Simulation summary

## HfZr2Co3Ni3Ga3 in Imm2
TM results
density of electronic states g(E) within roughly 0.4 eV on either side of the Fermi level: 0.505 states/eV per atom
spin polarization around the Fermi energy: -10.02 %
maximum atom-resolved spin moment: 1.239 Bohr magnetons

## Ga3AlNSb2As in Pm
HSE06 results
density of electronic states g(E) within roughly 0.4 eV on either side of the Fermi level: 0.072 states/eV per atom
mixing energy relative to Ga3AlNAs3 and Ga3AlNSb3 in the Pm structure: -6.617 meV per atom

## Y2B3C in Imm2
PBEsol results
density of electronic states g(E) within roughly 0.4 eV on either side of the Fermi level: 0.230 states/eV per atom
Γ-point frequency of the computational cell's topmost phonon branch: 789.6 cm-1

## VMn2Zn in P4/mmm
r²SCAN results
remark: doubtful
density of electronic states g(E) within roughly 0.4 eV on either side of the Fermi level: 0.460 states/eV per atom
spin polarization around the Fermi energy: -0.50 %
maximum atom-resolved spin moment: 3.488 Bohr magnetons

## TiCu3 in Pm-3m
HISS results
density of electronic states g(E) within roughly 0.4 eV on either side of the Fermi level: 0.504 states/eV per atom
spin polarization around the Fermi energy: 30.67 %
maximum atom-resolved spin moment: 1.639 Bohr magnetons

## HfZrAg10 in I4/mmm
SCAN+rVV10 results
density of electronic states g(E) within roughly 0.4 eV on either side of the Fermi level: 0.488 states/eV per atom
mixing energy relative to ZrAg5 and HfAg5 in the P4/mmm structure: -0.040 meV per atom

## WS3 in Imma
LDA results
density of electronic states g(E) within roughly 0.4 eV on either side of the Fermi level: 0.531 states/eV per atom
Γ-point frequency of the computational cell's topmost phonon branch: 513.5 cm-1

## L12 FePd3
rVV10 results
density of electronic states g(E) within roughly 0.4 eV on either side of the Fermi level: 1.054 states/eV per atom
spin polarization around the Fermi energy: -53.66 %
maximum atom-resolved spin moment: 3.205 Bohr magnetons
experimental value: ordered moment 3.1 μB (ordered, for Fe)

## La2RuAg in P21/m
AM05 results
density of electronic states g(E) within roughly 0.4 eV on either side of the Fermi level: 0.612 states/eV per atom

## W2Mo2SiGe7 in I4mm
r2SCAN+rVV10 results
density of electronic states g(E) within roughly 0.4 eV on either side of the Fermi level: 0.194 states/eV per atom

## MoSi5C6 in P3m1
MS-PBEl results
density of electronic states g(E) within roughly 0.4 eV on either side of the Fermi level: 0.179 states/eV per atom

## Ti5SiMo2Ru4 in I4/mmm
rVV10 results
density of electronic states g(E) within roughly 0.4 eV on either side of the Fermi level: 0.665 states/eV per atom